Simulation summary

| compound | system | theory | remark | Q − Q$_{self}$ for the vacancy hop, with Hf as the self-diffusing atom (barrier difference less binding) [eV] |
|---|---|---|---|---|
| In on Hf's site in amorphous Hf41Si11N48 | mean over sites | RPBE on r2SCAN geometries | not checked against measurements; a learned potential made the glass; other atoms move most in some hops; some hops end in hardly any well; some hops differ from the host atom's; sites were chosen for an easy hop of the host's atom | -1.25 |